| crystal | space group | functional | magnitude of the largest Rh magnetic moment within atomic spheres [Bohr magnetons] | magnitude of the largest O magnetic moment within atomic spheres [Bohr magnetons] |
|---|---|---|---|---|
| CaRh2O6 | P-31m | HSE | 0.83 | 0.35 |